Simulation summary

* Y₂ScAuO [P4/mmm, #123]: DFT-r2SCAN wavelength (dip in reflectance) 630 nm, reflectance (dip in reflectance) 48 %
* TiNi₄Zn [F4̄3m, #216]: DFT-r2SCAN wavelength (dip in reflectance) 620 nm, reflectance (dip in reflectance) 57 %